DFT results

Task: estimate the DFT (LDA) result for a Ga substitutional on Zn (9-fold site) in Y₃Zn₄Al₇ in C2/m, No. 12 (site fraction 1/12).
Answer: density of states within about 0.4 eV of the Fermi level 0.360 states/eV per atom

Q: What does DFT (PBEsol) give for Ni9SiSb2 in P4/mmm?
A: The density of states within about 0.4 eV of the Fermi level is 0.690 states/eV per atom.

Q: What does r2SCAN+rVV10 give for a Si substitutional on Sb in SnSbTe₃ in P2₁/m, No. 11 (site fraction 1/8)?
A: The lattice constant a is 7.248 Å, the lattice constant b is 4.229 Å, the lattice constant c is 10.46 Å, the mean distance from the doped site to its 6 nearest neighbours is 2.853 Å and the change in volume per atom is -1.163 %.

Q: What does hybrid DFT (HSE06) give for a Ge substitutional on C (site 4 of 4) in TiSi₆C₇ in Imm2, No. 44 (Ge doping level: 14.3%)?
A: The lattice constant a is 3.077 Å, the lattice constant b is 23.51 Å, the lattice constant c is 4.421 Å, the mean distance from the doped site to its 4 nearest neighbours is 2.628 Å and the change in volume per atom is 7.141 %.

Task: estimate the HISS result for a neutral As interstitial in InGa₃N₂As₂ in Pm, No. 6 (32 atoms/cell).
Answer: density of states within about 0.4 eV of the Fermi level 0.115 states/eV per atom

Q: What does DFT (r2SCAN) give for the (010) Tl₂ZrSe₃ surface in P2₁/m, No. 11 (t_film = 6.0 Å)?
A: The ionization energy is 5.57 eV.

Q: What does DFT (r2SCAN) give for Zr4N3 in I4/mmm?
A: The lattice constant a is 4.579 Å and the lattice constant c is 9.250 Å.

Q: What does HISS give for Li6Nb2PO6 in P1 (middle pair) (remark: doubtful: the moment doesn't fit the electron count, so bands are partly filled on this k-mesh)?
A: The theoretical widest gap near the Fermi level is 0.750 eV, the theoretical gap between filled and empty levels is 0.000 eV, the net spin moment of the cell is 1 μB and the largest spin moment on one atom is 0.317 μB.

Task: estimate the hybrid DFT (HSE06) result for a Nb substitutional on Sc in ScRhIn₅ in P4/mmm, No. 123 (site fraction 1/4) (remark: doubtful: it includes the strain energy of another functional's geometry).
Answer: substitution energy 2.10 eV

Q: What does PBEsol+D3(BJ) give for the (100) BaZnO₂ surface in Pnma, No. 62 (t_film = 14.9 Å)?
A: The theoretical band gap is 1.69 eV.

Task: estimate the hybrid DFT (HSE06) result for Sr2Ca2In2N in I41/amd (remark: doubtful: it includes the strain energy of another functional's geometry).
Answer: energy of formation -0.59 eV/atom

Q: What does SevenNet-l3i5 (machine-learned potential) give for ScHfP2 in R-3m?
A: The volume is 18.2 Å³/atom.